DFT results

According to DFT (r2SCAN), the Mössbauer hyperfine parameters of 197Au in Ca3Pt2Au (Cmmm) has a quadrupole splitting (QS) at the Au site of -0.16 mm/s, an electric field gradient Vzz at Au of -1.47 ×10²¹ V/m² and an EFG asymmetry parameter η at the Au site of 0.40.
According to DFT (r2SCAN), the Mössbauer hyperfine parameters of 197Au in SrAuGa4 (Cmcm) has a quadrupole splitting (QS) at the Au site of 0.34 mm/s, an electric field gradient Vzz at Au of 3.17 ×10²¹ V/m² and an EFG asymmetry parameter η at the Au site of 0.15.